Formula & Space group & Method & Remark & Result \\
\hline
tetragonal TiRu4Ga3 & No. 139 & DFT (r2SCAN) & metallic, and in good metals electrons carry most of the heat & bulk over shear modulus 2.13; longitudinal sound speed 6.10 km/s; transverse sound speed 3.28 km/s; mean sound speed 3.66 km/s; Debye temperature 455 K; minimum lattice thermal conductivity 1.2 W/(m K) \\
trigonal RbSrVCl6 & No. 149 & r2SCAN+SOC & - & orbital moments (spins along c, V) -0.021 μB; orbital moments (spins along [1 −1 0], V) -0.037 μB \\